[rSCAN] ordered ZnInAsSe₀.₅S₀.₅ (space group Pm), under +3.38% shear between [100] and [010]: theoretical direct band gap = 0.461 eV
[GGA-PBEsol] O₂Si (space group P6₃22), uniaxially strained by -1.6% along [112̄0] (remark: doubtful: the cell's symmetry or starting geometry may have kept it from a lower structure): strain energy = 1.159 meV/atom
[r²SCAN+SOC] Zr3Pd4In2 (space group P-3m1), at 6 GPa: electronic DOS in a window of about ±0.2 eV centered on the Fermi energy = 0.483 states/eV per atom
[LDA] CO₂ (space group P4₂/mnm) (remark: doubtful: it includes the strain energy of another functional's geometry): formation enthalpy = -1.41 eV atom⁻¹
[MACE-MPA-0 (machine-learned potential)] O₆S₂Sc₆Se (space group P3̄1m): compression modulus = 128 GPa
[r²SCAN] In₂N₅Sc₂Y (space group R3m), uniaxially strained by +2.25% along [0001]: mean atomic volume = 12.7 A^3/atom
[r²SCAN+D3(BJ)] SeO2 (space group P1): theoretical VBM–CBM gap = 3.93 eV
[vdW-DF-C09] vacancy-ordered double perovskite Br₆Rb₂Se (space group Fm3̄m): theoretical VBM–CBM gap = 1.09 eV